Calculated properties

[RPBE] CuGaF2Cl2 (space group #99) (remark: doubtful: it includes the strain energy of another functional's geometry): formation energy = -1.11 eV per atom
[SevenNet-l3i5 (machine-learned potential)] Sr2SbCl (space group #123): formation energy = -1.60 eV per atom
[DFT (PBE)] Mn2FePt9 (space group #123): formation energy = -0.32 eV per atom
[DFT (PBEsol)] AlPN2 (space group C2/m) (remark: doubtful: it includes the strain energy of another functional's geometry): formation energy = -0.61 eV per atom
[PET-MAD-S 1.6+D3(BJ) (machine-learned potential)] Sn3S4Se2 (space group #156): formation energy = -0.53 eV per atom
[DFT (PBE)] In6AlAs7 (space group #160): formation energy = -0.26 eV per atom
[DFT (PBEsol)] LiLaGeP2 (space group #47): formation energy = -0.78 eV per atom
[DFT (PBE)] Ir2RuPtSi8 (space group #25): formation energy = -0.44 eV per atom
[revTPSS] ScPb2TaO6 (space group Pmm2) (remark: doubtful: it includes the strain energy of another functional's geometry): formation energy = -2.35 eV per atom
[PET-OMat-S (machine-learned potential)] GeSi2P4 (space group #11): formation energy = 0.13 eV per atom
[SCAN] Hf2Si3C5 (space group #156): formation energy = -0.22 eV per atom
[DFT (PBEsol)] HfTaTi2Si4 (space group #47): formation energy = -0.50 eV per atom
[DFT (PBE)] HfZr2SnO8 (space group Amm2): formation energy = -2.96 eV per atom
[DFT (PBE)] LaLuO3 (space group #164): formation energy = -3.46 eV per atom
[MACE-MPA-0 (machine-learned potential)] LuGaO3 (space group #161): formation energy = -2.87 eV per atom
[DFT (PBE)] RuCuTi2 (space group #123) (remark: doubtful: it includes the strain energy of another functional's geometry): formation energy = -0.38 eV per atom
[DFT-LDA] CaMgAsI (space group #25): formation energy = -1.03 eV per atom
[DFT-LDA] GaBNSb (space group #160): formation energy = -0.15 eV per atom
[PET-OMat-S (machine-learned potential)] CsGeClI2 (space group #47): formation energy = -1.09 eV per atom
[TPSS] MgAg (space group #63) (remark: doubtful: it includes the strain energy of another functional's geometry): formation energy = -0.15 eV per atom; vs observed: MgAg (β-brass type): formation enthalpy -36.9 kJ/mol (273 K)
[DFT-LDA] hexagonal Na3Bi (space group P63/mmc): formation energy = -0.43 eV per atom; vs observed: formation enthalpy -191 kJ/mol, or -0.494 eV/atom
[PBE+D3(BJ)] VSnSe4 (space group P3m1): formation energy = -0.44 eV per atom
[DFT (PBEsol)] NaBr2Cl (space group #123): formation energy = -0.95 eV per atom
[SevenNet-0+D3(BJ) (machine-learned potential)] Ru4Ge3Si (space group #146): formation energy = -0.51 eV per atom